[DFT (r2SCAN)] Pd4Se(102) surface (space group No. 114), terminated by Pd over Se: work function Φ = 4.95 eV
[DFT (r2SCAN)] CePdTl(0001) surface (space group No. 189), terminated by Pd2Tl3 over Ce3Pd: work function Φ = 3.94 eV
[DFT (r2SCAN)] L21 Co2NbAl(100) surface, terminated by a half-occupied layer of Co over NbAl: work function Φ = 4.18 eV
[DFT (r2SCAN)] Sr2RuIrO6(10-11) surface (space group No. 148), terminated by a half-occupied layer of Ru over O: work function Φ = 3.82 eV
[r2SCAN+rVV10] La5AuSe4 (space group Immm), (001) surface, ending in half a plane of LaSe over LaSe, LaSe and LaAu: work function Φ = 2.21 eV
[DFT (r2SCAN)] ZnFeIrO6(10-10) surface (space group No. 163), terminated by FeO2 (out of FeIrO4) over IrO2 (out of FeIrO4) and Zn2O4: work function Φ = 6.18 eV
[DFT (r2SCAN)] WMo3 (space group P4/mmm), (100) surface, ending in 2 Mo over WMo: work function Φ = 3.79 eV
[DFT (r2SCAN)] Y3MgRuIr2Zn2 (space group Amm2), (011) surface, ending in Mg over YRuZn: work function Φ = 3.23 eV
[DFT (r2SCAN)] BaPtZnSn2(112) surface (space group No. 129), terminated by Pt over Sn: work function Φ = 3.74 eV
[r2SCAN+rVV10] Hg5Te4Se (space group R3m), (0001) surface, ending in Hg over Se: work function Φ = 3.81 eV
[DFT (r2SCAN)] UV2Al20(110) surface (space group No. 227), terminated by a half-occupied layer of VAl over 2 Al: work function Φ = 4.25 eV
[DFT (r2SCAN)] YCoC(101) surface (space group No. 131), terminated by Co over Y: work function Φ = 2.91 eV
[DFT (r2SCAN)] Mg3W2Al18(100) surface (space group No. 227), terminated by 4 Al over Al: work function Φ = 4.33 eV
[DFT (r2SCAN)] NaAu2 (space group Fd-3m), (110) surface, ending in Au over NaAu: work function Φ = 4.56 eV
[DFT (r2SCAN)] BaLaSi2(100) surface (space group No. 63), terminated by BaLaSi2 over BaLaSi2: work function Φ = 3.05 eV
[DFT (r2SCAN)] ζ-FeZn13(001) surface, terminated by Zn over 2 Zn: work function Φ = 4.20 eV
[r2SCAN+rVV10] Sr2In3Bi3 (space group Pmmm), (001) surface, ending in 2 Bi over Sr: work function Φ = 4.63 eV
[DFT (r2SCAN)] BaNi2Ga(10-11) surface (space group No. 166), terminated by Ni over Ba: work function Φ = 2.79 eV
[DFT (r2SCAN)] SmCoIn5(100) surface (space group No. 123), terminated by SmCoIn2 over 3 In: work function Φ = 3.97 eV
[DFT (r2SCAN)] DyNiP (space group P63/mmc), (0001) surface, ending in half a plane of Dy over P: work function Φ = 2.50 eV
[DFT (r2SCAN)] MnCo5Al6(100) surface (space group No. 65), terminated by MnCo5Al6 over MnCo5Al6: work function Φ = 4.80 eV
[DFT (r2SCAN)] EuMgPb(100) surface (space group No. 62), terminated by Eu over Mg: work function Φ = 2.19 eV
[DFT (r2SCAN)] Ca6Sn2Ge(11-21) surface (space group No. 189), terminated by a half-occupied layer of Sn over 2 Ca: work function Φ = 3.32 eV
[DFT (r2SCAN)] Nb5Ga3 (space group I4/mcm), (110) surface, ending in 2 Nb over Ga: work function Φ = 3.90 eV
[DFT (r2SCAN)] Ca5Zn2In (space group I4/mcm), (001) surface, ending in 2 Ca over In: work function Φ = 2.80 eV
[DFT (r2SCAN)] Hf2N(110) surface (space group No. 58), terminated by Hf over Hf and 2 N: work function Φ = 3.57 eV
[DFT (r2SCAN)] Sc2NiCuGa4(102) surface (space group No. 38), terminated by a half-occupied layer of Sc over Ga: work function Φ = 4.19 eV
[DFT (r2SCAN)] Ca7Ni4Sn13(100) surface (space group No. 83), terminated by Sn over CaSn: work function Φ = 4.36 eV
[r2SCAN+rVV10] AgCu2SbTe4(001) surface (space group No. 121), terminated by AgSb over 2 Te: work function Φ = 4.70 eV
[DFT (r2SCAN)] Sc3RhGa3Ge2 (space group P-62m), (0001) surface, ending in Sc3Rh over Ga3Ge2: work function Φ = 3.96 eV
[DFT (r2SCAN)] ZrAgAl(10-10) surface (space group No. 187), terminated by a half-occupied layer of Ag over Al: work function Φ = 3.90 eV
[DFT (r2SCAN)] Ta6MoPt(101) surface (space group No. 139), terminated by a half-occupied layer of Pt over Ta: work function Φ = 4.30 eV